We ran rev-vdW-DF2 on the band of the symmetric Si-H stretch of SiH2 bonded to Si (one mode per cell) at the reacting site after the step Si2H6(g) → Si2H5* + H* (at the two atoms of one dimer (bare Si and bare Si)) on clean Si(001)-2×1 (2.4 nm² cell) (remark: the product may have lower forms) and found that its mean length of the stretching bonds is 1.496 Å. When the band of the O-H stretch of OH bonded to Si (2 modes per cell) at the reacting site before the step O-H* + SiMe3Cl → O-SiMe2Cl* + CH4 on a-SiO2 with 4.1 surface OH sites per nm² (simulation cell of 1.5 nm²) is calculated with PBEsol (remark: one small patch, and a learned potential made the glass), the mean length of the stretching bonds is 0.970 Å.